Calculated properties

## rhombohedral potassium yttrium tetrafluoride (space group R-3m)
SevenNet-l3i5 (machine-learned potential) results
B0: 49 GPa